At the r2SCAN+rVV10 level, the thallium barium fluoride Tl$_{2}$BaF$_{4}$ (I4/mmm, No. 139) shows an exfoliation energy normalised by in-plane area of 20.1 meV/Å². At the vdW-DF3-opt2 level, La$_{2}$TeBr$_{2}$ (R$\bar{3}$m, No. 166) shows an exfoliation energy normalised by in-plane area of 13.6 meV/Å².